Calculated properties

| Compound | Case | Method | Remark | Result |
|---|---|---|---|---|
| B4 ZnO | osmium-on-zinc substitution, charge +1, spin 3/2, about Cs symmetry, nucleus: Os with 5 O at 1.96 to 2.25 Å, part of the defect and with the most spin | PBEsol on HSE06 geometries | the ground state is unsure | Voronoi spin population of the atom 1.961 electrons |
| first transition state in the aqueous cleavage of the Si-B bond of SiF3-BH3⁻ (a cluster model of boron-doped silicon) by HF2⁻ | 3 further explicit waters, etchant at 1 mol/L, associative path; at this point: Si-F forms and H transfer | B3LYP-D4/C-PCM | continuum solvation is poor at so high a charge | Si–B distance to the leaving group 1.984 Å; unsigned wavenumber of the imaginary mode 136 cm-1; incipient Si–F bond length 2.140 Å; angle between the incoming and leaving groups at the reaction center 89 deg |